DFT results

compound  case  theory  remark  result
hydroxylated monoclinic ZrO2(001), with 7.5 bridging OH per nm²  surface Zr atom (bonded to 6 O, and to N of the adsorbate; 1.0 Å below the adsorbate-free surface's top heavy atom) beside the adsorbed product of the step O-H* + O-Hf(C5H5)(NMe2)2* → (O)2Hf(C5H5)(NMe2)* + HNMe2 (earlier: HfCp(NMe2)3 binds at O-H and loses NMe2 as HNMe2), coverage 0.93 per nm²  r2SCAN on r2SCAN+rVV10 geometries  the product may have lower forms  Bader charge of Zr (ground state) 2.64 e; Bader charge of Zr (with the core hole, counting its charge) 2.66 e
cubic O3Sc2  complex of a Mg dopant on a Sc site and a Zr dopant on a Sc site (Mg_Sc–Zr_Sc), charge 0, on the Sc site with 6 O at 2.12 Å and the Sc site with 6 O at 2.08 to 2.16 Å, atom: Zr with 6 O at 2.05 to 2.15 Å, part of the defect  r2SCAN meta-GGA  -  Bader charge of Zr (ground state) 2.60 e